Simulation summary

compound  space group  method  remark  formation energy [eV/atom]
ordered Ta₀.₆Nb₀.₄Si  Immm  PET-MAD-S 1.6 (machine-learned potential)  -  -0.15
CaSn3S4  Pm-3m  MACE-MPA-0+D3(BJ) (machine-learned potential)  -  -0.98
ordered Si₀.₅Ge₀.₂₅Sn₀.₂₅  P3m1  LDA  doubtful: it includes the strain energy of another functional's geometry  0.13
BaSrTi2O6  Fm-3m  PBE  -  -3.08